First-principles data

## gas-phase reaction ZrCp2(OtBu)2 → ZrCp2(OH)(OtBu) + Me2C=CH2
ωB97M(2)//PBE0-D3(BJ) results
remark: not checked against measurements
ΔrH(298 K): 76.6 kJ/mol

## gas-phase reaction AsH2(NMe2) → AsH + HNMe2
r2SCAN-D4//PBE0-D3(BJ) results
remark: not checked against measurements
ΔrH(298 K): 125.5 kJ/mol

## gas-phase reaction RuCp2 → RuCp + Cp
r2SCAN-D4//PBE0-D3(BJ) results
remark: not checked against measurements
heat of reaction, ΔH, at 298 K: 574.5 kJ/mol

## gas-phase reaction Al(CH3CH(CH3)O)(CH3)2 + Si(O)(OSiH3)3 → Al(CH3CH(CH2)O)(CH3)2 + Si(OH)(OSiH3)3, second reactant: a molecular model of a non-bridging oxygen, which is an Si-O radical; surface modeled: silica
PW6B95-D3(BJ)//ωB97X-D3(BJ) results
remark: not checked against measurements; the pair has a much lower bound form, so the molecule may stay on the site instead
reaction enthalpy ΔHr (298 K): -75.0 kJ/mol